Computed values

formula	symmetry	system	method	remark	result
cubic ZnSe	F-43m, No. 216	ISF lying in the (111) plane, under 2% tensile biaxial strain in the plane, repeated every 45 Å	DFT-r2SCAN	not checked against measurements; a shift away from the gap comes only from the repetition	calculated BGN -0.018 eV; valence band maximum relative to that of the perfect crystal -0.008 eV; conduction band offset relative to the perfect crystal (positive upward) 0.011 eV
cubic CdTe	F-43m, No. 216	ISF lying in the (111) plane, under 2% compressive biaxial strain in the plane, repeated every 42 Å	DFT-r2SCAN	not checked against measurements; a shift away from the gap comes only from the repetition	calculated BGN -0.005 eV; valence band maximum relative to that of the perfect crystal 0.003 eV; conduction band offset relative to the perfect crystal (positive upward) 0.008 eV
cubic ZnS	F-43m, No. 216	antiphase boundary with (110) as its boundary plane, after sliding sideways from the ideal structure, under 2% tensile biaxial strain in the plane, repeated every 30 Å	TASK on r2SCAN geometries	not checked against measurements	calculated BGN 2.006 eV; valence band maximum relative to that of the perfect crystal 1.200 eV; conduction band offset relative to the perfect crystal (positive upward) -0.806 eV
cubic BAs	F-43m, No. 216	antiphase boundary with (110) as its boundary plane, after sliding sideways from the ideal structure, repeated every 30 Å	HSE06 on r2SCAN geometries	not checked against measurements	calculated BGN 0.328 eV; valence band maximum relative to that of the perfect crystal 0.042 eV; conduction band offset relative to the perfect crystal (positive upward) -0.286 eV; calculated band gap of the perfect crystal 1.827 eV